Calculated properties

When Co2Pd2Ni3(110) [Imm2] (10.4 Å thick film) is calculated with PBEsol, the E_vac − E_F is 5.1 eV.
We ran HSE12s on a (10-10)-oriented film of Sc2Co3Al (around 9 Å in thickness, indices relative to the ordered structure's axes, outermost Co exchanged for Fe) and found that its calculated bandgap is 0.0 eV.
When NiCu8Ga6(10-11) [R-3] (11.0 Å thick film) is calculated with LDA, the E_vac − E_F is 4.8 eV.
When In2AlP3(110) [Cmc2_1] (4.0 Å thick film) is calculated with HSE06, the CBM depth below vacuum is 3.2 eV.
We ran LDA on neutral v_Se (next to 1 Mo and 2 V) in MoVSe4 [Pmma] (pure-element reservoirs, 24-atom supercell) (remark: doubtful: it includes the strain energy of another functional's geometry) and found that its defect formation energy is 2.7 eV.
When Ca4BiTe2Br [I4/mmm] is calculated with HSE06, the V/N is 32 A^3/atom.
When Rb substituting for Ba in Ba2IrO4 [I4/mmm] (1 in 10) is calculated with vdW-DF2 (remark: doubtful: it includes the strain energy of another functional's geometry), the ΔE_sub is 2.9 eV.
When Sn_Co in Mg2CrCo3S8 [R-3m] (1-in-6 replacement) is calculated with MACE-MPA-0 (machine-learned potential) (remark: not the ground state), the ΔE_sub is -0.1 eV.
We ran HSE06 on Y4ScAu5(110) [P4/mmm] (4.9 Å thick film) (remark: doubtful: it includes the strain energy of another functional's geometry) and found that its surface energy is 1.1 J/m².
When Co substituting for Hg in Cu2HgSnS4 [I-42m] (1 in 4) is calculated with r2SCAN+rVV10, the M_tot per cell is 3 Bohr magnetons and the maximum local spin moment is 2.319 Bohr magnetons.
When a neutral O interstitial in Ag14GaGe [Amm2] (32-atom cell) is calculated with TM, the DOS within ~0.4 eV of E_F is 0.280 states/eV per atom.
When GaAs (zinc-blende, F-43m) is measured, the surface energy is 0.86 J/m² ((110) face). When SC16 gallium arsenide(001) [Pa-3] (10.4 Å thick film) is calculated with WC (remark: doubtful: it includes the strain energy of another functional's geometry), the surface energy is 0.6 J/m².
When Na2HfI6 [R-3] is calculated with mBEEF (remark: doubtful), the electron effective mass is 1.83 m₀.
When TeSe2 [R-3m] is calculated with rVV10, the V/N is 29 A^3/atom.
When neutral v_O (site 2 of 2) in Ca2VO3 [Immm] (pure-element reservoirs, 36-atom supercell) is calculated with HSE06 (remark: doubtful: it includes the strain energy of another functional's geometry), the defect formation energy is 6.3 eV.
When Cu_Ge (5-fold site) in orthorhombic CaGe2O5 (1-in-8 replacement) is calculated with B1WC, the calculated largest spacing between adjacent energy levels near the Fermi level is 1.703 eV, the calculated HOMO-LUMO energy gap ΔE_HL is 1.703 eV, the M_tot per cell is 1 Bohr magnetons and the maximum local spin moment is 0.645 Bohr magnetons.